crystal & space group & method & volume [A^3/atom] \\
\hline
hexagonal As1 Ba1 Pt1 & P-6m2 & r2SCAN-L & 26 \\
tetragonal Al1 As1 Ni6 & P4/mmm & N12 & 11 \\